Formula & Space group & Method & Result \\
\hline
Ta₂Si(312) surface & I4/mcm & DFT (r2SCAN) & WF 4.19 eV \\
Mg₃CdZn₂As₄ & P4₂mc & G0W0 from r²SCAN (with r²SCAN's spin-orbit coupling added) & theoretical spin-orbit-corrected G0W0 minimum direct gap 1.03 eV; theoretical G₀W₀+SOC gap difference E_g(direct) − E_g(fundamental) 0.00 eV \\